Calculated properties

DFT-PBEsol run on monoclinic Pt₄Au (C2/m) finished: atomic volume = 15 Å3/atom
DFT (LDA) run on tetragonal CuSnO₂ (P4mm) (remark: doubtful: it relaxed to a cell whose proportions differ from the given one's by over 8%) finished: mean density of states in a window of roughly ±0.2 eV centred on EF = 0.469 states/eV per atom, avg. Fermi velocity vF = 3.348 10⁵ m/s
AM05 run on trigonal Si₄GeC₃ (P3m1) finished: mean density of states in a window of roughly ±0.4 eV centred on EF = 0.220 states/eV per atom
DFT-PBE run on trigonal Ga₂Al₂Sb₃As (P3m1) (remark: doubtful: the gap is so narrow that the bands may be inverted) finished: hole effective mass mh* harmonically averaged over directions = 0.122 mₑ
r2SCAN+D3(BJ) run on AlN (aluminium nitride), film with its surfaces parallel to the (0001) planes, thickness ~15 Å, In replacing the outermost Al atoms finished: E_vac − E_VBM = 2.6 eV
DFT-PBE run on trigonal ordered InP₀.₅As₀.₅ (P3m1) finished: calculated Eg (direct) = 0.234 eV
DFT-PBE run on orthorhombic ordered Sn₀.₁₈₇₅Si₀.₁₈₇₅Ge₀.₆₂₅ (Imm2) finished: atomic volume = 25 Å3/atom
PBE+D3(BJ) run on HfTaSe2Te2 (Pm) finished: atomic volume = 24 Å3/atom